MACE-MPA-0 (machine-learned potential) gives LaSSbZn (space group R-3m, #166) a bulk modulus of 52 GPa. r²SCAN predicts that Al4Co5 (space group I4/mmm, #139) (on the lattice of Fe4Co5) has a bulk modulus of 196 GPa. r²SCAN predicts that LuSe2Tl (space group R-3m, #166) has a bulk modulus of 44 GPa. GGA-PBEsol gives LaMnNSi (space group P4/nmm, #129) a bulk modulus of 150 GPa. rVV10 gives SbSi (space group R3m, #160) a bulk modulus of 31 GPa. PET-OMat-S (machine-learned potential) gives Ag2BaGeS3Se (space group P21, #4) a bulk modulus of 33 GPa. MACE-MPA-0 (machine-learned potential) gives BaYCo4P4 (space group P4/mmm) (at 3 GPa) a bulk modulus of 107 GPa. SevenNet-0 (machine-learned potential) gives Pd6AuCu2Sn3 (space group Pmmm) a bulk modulus of 132 GPa. MACE-MPA-0 (machine-learned potential) predicts that GePd2Pt2Si3 (space group Pm, #6) has a bulk modulus of 156 GPa. EAM (force field) predicts that Al2Cu4NiTi (space group Pmmm, #47) has a bulk modulus of 79 GPa. SevenNet-l3i5 (machine-learned potential) gives O12ReW3 (space group I4mm, #107) (remark: doubtful) a bulk modulus of 230 GPa. MACE-MPA-0 (machine-learned potential) gives NiRu2 (space group Cmcm, #63) a bulk modulus of 273 GPa. MACE-MPA-0 (machine-learned potential) gives AuC2CdHf4 (space group P-6m2, #187) a bulk modulus of 121 GPa. r²SCAN predicts that C2Mn4PSe (space group P-6m2, #187) has a bulk modulus of 119 GPa. rVV10 gives C4H4Br2HgN2 (space group C2/c) a bulk modulus of 17 GPa. PET-OMAD-S (machine-learned potential) predicts that Tl2Te (space group P-3m1) has a bulk modulus of 22 GPa. PET-MAD-S 1.6 (machine-learned potential) predicts that Cd3Ga3Ge2Pt (space group P-62m, #189) has a bulk modulus of 74 GPa. MACE-MPA-0 (machine-learned potential) predicts that Ni8Ru (space group I4/mmm, #139) has a bulk modulus of 215 GPa. r²SCAN+D3(BJ) predicts that stannic selenide (space group R-3m, #166) (on the lattice of ZrSe2) has a bulk modulus of 34 GPa. SevenNet-l3i5 (machine-learned potential) gives Cs2La2Se3Te (space group P3m1, #156) a bulk modulus of 26 GPa. GGA-PBEsol predicts that Pt3Mn4 (space group R3) (remark: not the ground state) has a bulk modulus of 149 GPa. GGA-PBEsol predicts that palladium monoselenide (space group P63/mmc, #194) has a bulk modulus of 133 GPa. GGA-PBEsol predicts that Ag4Pt5Rh (space group P4/mmm, #123) has a bulk modulus of 204 GPa. PET-MAD-S 1.6 (machine-learned potential) gives AsIn6P3Sb2 (space group P3m1, #156) a bulk modulus of 55 GPa.